Computed values

## YIrAs in I41md
r²SCAN results
optical dielectric constant (real part, 633 nm): 3.7
imaginary part of the dielectric function at 633 nm: 14

## YScTa2Ge2 in P4mm
r²SCAN results
density of states at the Fermi level with spin-orbit coupling: 0.37 per eV per atom